DFT results

With PET-OMat-S (machine-learned potential), we obtain for a neutral Co-on-Sn antisite defect (CoSn) (6-fold site) in shandite Sn2Co3S2 (vs. pure elements, 28 atoms/cell) a formation energy of 2.32 eV.
Calculations on the (11-20) NbTiC2 surface [No. 166] (d_slab = 7.7 Å) with GGA-PBE yield a work function of 3.81 eV.
Measurements on the (110) surface of AlSb (F-43m) find an ionisation energy of 5.15 eV (single crystal, (110) face, photoelectric threshold). Calculations on the (110) surface of AlSb [F-43m] (10.9 Å film) with GGA-PBE yield an ionization energy of 4.83 eV.
Calculations on neutral interstitial Nb (Nb_{i}) in MoW2NbSe8 [No. 25] (periodic cell with 24 atoms) with r²SCAN+rVV10 (remark: doubtful: the cells may differ in a second way, such as a distortion that only some of them made, so their differences needn't come from the stated change) yield a density of states within about 0.4 eV of the Fermi level of 0.290 states/eV per atom.
With mBJ, we obtain for a neutral N-on-Sc antisite (site 2 of 2) in Y2Sc3N5 [C2/m] (30-atom cell) a computed widest gap near the Fermi level of 1.053 eV and a computed gap between filled and empty levels of 1.053 eV.
Calculations on a neutral O interstitial in AlIn3N4 [P-43m] (32-atom cell, from the pure elements) with GGA-PBEsol yield a formation energy of 0.49 eV.
Calculations on a (100) slab of hafnium germanate (HfGeO4) [No. 119] (d_slab = 3.9 Å) with HSE06@PBE yield an electron affinity of 4.37 eV.
With rev-vdW-DF2, we obtain for Pb2SnGeS4 [Pm] a volume of 24.3 Å³ per atom.
With DFT-LDA, we obtain for NbMoSe3Te [P3m1] (under +0.8% of biaxial strain in the (0001) plane (on the ordered crystal's own axes)) (remark: doubtful) a density of states within about 0.4 eV of the Fermi level of 0.473 states/eV per atom.
With GGA-PBE, we obtain for a neutral Zr-site vacancy (VZr) in RuZrO4 [No. 65] (vs. pure elements, 24 atoms/cell) a formation energy of 9.80 eV.
With GGA-PBE, we obtain for a neutral Si-site vacancy (VSi) (next to 2 Ni, 2 Ru and 6 Si) in Ni3RuSi8 [No. 65] (periodic cell with 24 atoms) a mean outward shift of the defect site's first shell of neighbours of -0.008 Å and a largest shift of a host atom of 0.105 Å.
With PBE+D3(BJ), we obtain for the (100) Sn2Cu2La surface [No. 129] (d_slab = 8.9 Å) a work function of 3.99 eV.
With PET-MAD-S 1.6 (machine-learned potential), we obtain for Al3GaAs2Sb2 [Pmm2] a volume of 26.0 Å³ per atom.
With vdW-DF2, we obtain for the (100) surface of matlockite-type SrFCl [P4/nmm] (6.2 Å film) an electron affinity of 1.87 eV.
Calculations on substitutional Pb on the Sb site (PbSb) (site 1 of 2) in GeSb2S4 [No. 160] (on 1 of 8 sublattice sites) with LAK yield a computed widest gap near the Fermi level of 0.454 eV and a computed gap between filled and empty levels of 0.000 eV.
Calculations on ilmenite-type lithium metaarsenate with HSE06@PBE yield a computed widest gap near the Fermi level of 5.502 eV and a computed gap between filled and empty levels of 5.502 eV.